First-principles data

We ran GGA-PBEsol on CdAs₂ (space group I4₁22) and found that its bulk modulus B_0 is 45 GPa.